Calculated properties

- (11-20)-oriented FePt2Au surface [R-3m], thickness t = 6.9 Å: PBEsol net magnetization 0.95 μB/atom
- (100)-oriented Co5Pd2 surface [C2/m], thickness t = 8.4 Å: PBEsol net magnetization 1.36 μB/atom
- (100)-oriented Pt6Ni2Al surface [C2/m], thickness t = 8.1 Å: HSE06 net magnetization 0.45 μB/atom
- YbVO4 [I41/amd]: HSE06 net magnetization 0.17 μB/atom